First-principles data

Crystal  Symmetry  System  Method  Remark  Result
monoclinic HfO2  -  La on the Hf site paired with La on the Hf site (LaHf–LaHf)  HSE06  -  binding energy of the complex (E_F at midgap, isolated defects minus complex) -0.07 eV; binding energy of the complex (E_F at the CBM, isolated defects minus complex) -0.07 eV
InGaZnO4  P2/m  Al on the Ga site paired with the In vacancy (AlGa–VIn), ordered mixed crystal  HSE06  the host may rearrange around Al_Ga–v_In(0); Al_Ga–v_In can rearrange into a lower defect; the host may rearrange around v_In(0)  binding energy of the complex (Al_Ga^× + V_In^× -> (Al_Ga-V_In)^×, isolated defects minus complex) 0.05 eV